Calculations on S2 Te3 Y6 Zn1 (No. 12) with r2SCAN+rVV10 yield a Re ε_r at 633 nm wavelength of 1.3 and an ε_2 at 633 nm of 7.6.
Calculations on Zr4NiGa3 (Pmm2) with r²SCAN yield a Re ε_r at 633 nm wavelength of 0.30 and an ε_2 at 633 nm of 14.
Calculations on Al1 Ga2 Ge2 Pd1 Sc3 (No. 38) with r²SCAN yield a Re ε_r at 633 nm wavelength of 8.1 and an ε_2 at 633 nm of 23.
With r²SCAN, we obtain for Ge3 Pt1 Sc4 (No. 25) a Re ε_r at 633 nm wavelength of -0.27 and an ε_2 at 633 nm of 18.
Calculations on ZrTaNb3 (Cmcm) with r²SCAN yield a Re ε_r at 633 nm wavelength of -5.6 and an ε_2 at 633 nm of 11.
Calculations on Ba1 Cu2 Si2 (No. 139) with r²SCAN yield a Re ε_r at 633 nm wavelength of 0.55 and an ε_2 at 633 nm of 10.
Calculations on Al1 Cu1 Y4 Zn2 (No. 166) with r²SCAN yield a Re ε_r at 633 nm wavelength of 3.4 and an ε_2 at 633 nm of 18.
Calculations on As4 Ca3 Pd2 Rh2 (No. 164) with r²SCAN yield a Re ε_r at 633 nm wavelength of 0.11 and an ε_2 at 633 nm of 11.
With r²SCAN, we obtain for BaAgAl2 (Cmcm) a Re ε_r at 633 nm wavelength of 0.38 and an ε_2 at 633 nm of 17.
With r²SCAN, we obtain for Ga1 Pt4 Sb3 Sr2 (No. 115) a Re ε_r at 633 nm wavelength of -4.2 and an ε_2 at 633 nm of 12.
With r²SCAN, we obtain for W2NiIr (Pmm2) a Re ε_r at 633 nm wavelength of 4.7 and an ε_2 at 633 nm of 23.
Calculations on Ir1 Nb5 Ta6 (No. 71) with r²SCAN yield a Re ε_r at 633 nm wavelength of -4.5 and an ε_2 at 633 nm of 20.
Calculations on Ca2 In1 Pt2 Sn3 (No. 8) with r²SCAN yield a Re ε_r at 633 nm wavelength of 1.4 and an ε_2 at 633 nm of 19.
Calculations on MnP-type RhSb with r²SCAN yield a Re ε_r at 633 nm wavelength of 6.5 and an ε_2 at 633 nm of 22.
Calculations on PdV2Se6 (C2/m) with r2SCAN+rVV10 yield a Re ε_r at 633 nm wavelength of 11 and an ε_2 at 633 nm of 14.
With r²SCAN, we obtain for TaFeIrGa (F-43m) a Re ε_r at 633 nm wavelength of 14 and an ε_2 at 633 nm of 18.
With r²SCAN, we obtain for Hf1 Nb2 Zn6 (No. 166) a Re ε_r at 633 nm wavelength of 3.5 and an ε_2 at 633 nm of 22.
With r²SCAN, we obtain for Sr2Pd3CuSn4 (P-4m2) a Re ε_r at 633 nm wavelength of -10 and an ε_2 at 633 nm of 9.3.
Calculations on In1 O1 Ti1 Zr2 (No. 123) with r²SCAN yield a Re ε_r at 633 nm wavelength of -0.03 and an ε_2 at 633 nm of 26.
With r2SCAN+rVV10, we obtain for Bi2 La1 Sb1 (No. 123) a Re ε_r at 633 nm wavelength of -16 and an ε_2 at 633 nm of 25.
With r2SCAN+rVV10, we obtain for Y5Te3 (P63/mcm) a Re ε_r at 633 nm wavelength of -3.9 and an ε_2 at 633 nm of 12.
Calculations on Hf1 Sc1 Se3 (No. 12) with r²SCAN yield a Re ε_r at 633 nm wavelength of 5.9 and an ε_2 at 633 nm of 1.9.
With r²SCAN, we obtain for Ho2Ni2Pb (Cmmm) a Re ε_r at 633 nm wavelength of -1.6 and an ε_2 at 633 nm of 16.
With r²SCAN, we obtain for Al3 Cd1 Li4 (No. 115) a Re ε_r at 633 nm wavelength of 16 and an ε_2 at 633 nm of 21.